Computed values

Task: estimate the r²SCAN+rVV10 result for a cluster of 5 Al atoms on the clean β-Si3N4(0001) surface (most favorable stacked or standing-up configuration) (remark: the surface is metastable, as it has a lower form).
Answer: shortest Al-Al distance within the cluster 2.48 Å, shortest distance to a surface N atom 1.86 Å, net Hirshfeld spin moment on the cluster 0.2 μB and adhesion energy against the free cluster frozen in this shape (positive if bound) 14.24 eV